{"formula": "BaZnO2(01-12) on AgAlO2(10-10)", "xc": "r2SCAN+rVV10 with HSE06 band edges", "VBM of BaZnO2 relative to AgAlO2 [eV]": -0.757, "CBM of BaZnO2 relative to AgAlO2 [eV]": 0.347}